Computed values

formula; system; theory; remark; passivation reaction energy (negative if exothermic) exchanging atoms with N2 molecules and O2 molecules (Fermi level at mid-gap of amorphous In2O3) [eV]
vacant O site with 2 N occupying 2 adjacent O sites, near the amorphous HfO2/amorphous In2O3 interface; distance from interface 1 into the amorphous HfO2: 5.4 Å; HSE; "one site in one model; a nearby site is lower; a lower state of another sort isn't counted; a lower structure may be missing; the defect moves or rebonds away from this site; includes a wider rearrangement of the stack; an unsure charge correction; not checked against measurements"; 4.50